With r²SCAN, we obtain for Al-site Ni in ordered In0.25Al0.75As in P-43m (ordered phase of the alloy) a Q_Bader(Ni), q = 0 of 0.41 e, a Q_Bader(Ni), q = -1 of 0.42 e and a Q_Bader(Ni), q = -2 of 0.23 e.